First-principles data

According to HSE06, Nd15Bi2O4(AsO4)15 (space group P1, No. 1) (remark: 4f levels left out) has a calculated bandgap of 3.90 eV. According to r2SCAN, CoHf29N40 (space group C2/m, No. 12) has a modulus of elasticity in shear of 120 GPa and an E-modulus of 301 GPa. At the r2SCAN level, CoRuAlSi (space group F-43m, No. 216) shows a net spin moment of 0.00 μB/atom. At the r2SCAN level, Mg2CoIr5B2 (space group P4/mbm) shows a volume per atom of 12.8 Å³/atom. According to r2SCAN+U, Cu3B7O12 (space group F-43c) has a calculated minimum direct band gap of 2.12 eV. According to HSE06, Gd3ErTi4O14 (space group R-3m, No. 166) (remark: 4f levels left out) has a calculated minimum direct band gap of 4.48 eV. At the PBEsol level, epsilon-titanium monoxide shows a formation energy from the elements of -2.71 eV/atom. Experiment gives TiO (phase not stated) a formation enthalpy of -124.1 kcal/mol (298 K). At the r2SCAN level, a (103)-oriented surface of Nb3Pt3Au2 (space group P42/n, No. 86) shows a surface energy per unit area of 1.84 J/m2. At the r2SCAN level, Ti2W2Au2C3 (space group P-3m1) shows a calculated bandgap of 0.00 eV. According to r2SCAN+rVV10, a (001)-oriented surface of Y2W5O2 (space group I4/mmm, No. 139) has a surface energy per unit area of 2.51 J/m2. At the r2SCAN+rVV10 level, Yb6Ga2As2Se5 (space group R-3m, No. 166) shows a net spin moment of 0.00 μB/atom. According to r2SCAN, Co5Ga4Ge (space group P212121) has a ρ of 8.77 g cm⁻³, an energy relative to the most stable decomposition products of 54 meV atom⁻¹, a cohesive energy Ec of 4.00 eV/atom and a density of states at the Fermi level of 0.51 per eV per atom. According to r2SCAN, Sr6Mn2Fe2O13 (space group Cmmm, No. 65) has a volume per atom of 13.0 Å³/atom. At the r2SCAN level, FePd2 (space group P-3m1, No. 164) shows an area-averaged γ of the equilibrium crystal shape (ECS) of 1.48 J/m2, a percentage of total facet area from the dominant form in the equilibrium morphology of 42 %, a flatness of the Wulff polyhedron of 1.27, a Wulff shape elongation of 1, an equilibrium crystal shape (ECS) sphericity Ψ of 0.90 and a ΔEf (5 nm particle) of 0.065 eV/atom. According to r2SCAN+rVV10, a (210)-oriented surface of NaLi3TiTeSe3 (space group Pnma, No. 62) has a surface energy per unit area of 0.41 J/m2. At the r2SCAN level, Sr3LaAl2Ta2O12 (space group P-4m2, No. 115) shows a formation energy from the elements of -3.33 eV/atom. According to r2SCAN+U, PbNi6O7 (space group P4/nmm, No. 129) has a formation energy from the elements of -1.22 eV/atom. According to r2SCAN, K2Pd5AlAs2 (space group I4/mmm) has a modulus of elasticity in shear of 22 GPa and an E-modulus of 55 GPa. According to r2SCAN, ordered Co3Ge0.5Si0.5 (space group P-3m1, No. 164) has a volume per atom of 11.0 Å³/atom. According to r2SCAN, vanadium disulfide (VS2) (space group I-4m2, No. 119) has a volume per atom of 18.3 Å³/atom. At the r2SCAN level, ZrAs2 (space group Pnnm) shows a calculated bandgap of 0.00 eV. According to r2SCAN+rVV10, the (121) surface of LiRh4In5 (space group P4/m) has an E_vac − EF of 4.51 eV. According to r2SCAN, the (120) surface of InAlAs2 (space group Pna21) has a surface energy per unit area of 0.62 J/m2. At the r2SCAN level, Pb12O17 (space group P2/m, No. 10) shows a ρ of 8.92 g cm⁻³, an energy relative to the most stable decomposition products of 11 meV atom⁻¹ and a cohesive energy Ec of 3.95 eV/atom.